Sn<sub>2</sub>GeSe<sub>6</sub> (C2/m, monoclinic)
functional: r2SCAN+D3(BJ)
electron effective mass m*: 0.33 m0